[r2SCAN] Fe35Ga2Al7Si26 [R-3, rhombohedral]: formation energy = -0.26 eV per atom
[r2SCAN+rVV10] UB6O12 [R-3, rhombohedral]: formation energy = -2.63 eV per atom
[r2SCAN] Hf6Nb2C7 [Fm-3m, cubic]: formation energy = -0.91 eV per atom
[r2SCAN+rVV10] RbGeI2Cl [Cm, monoclinic]: formation energy = -1.08 eV per atom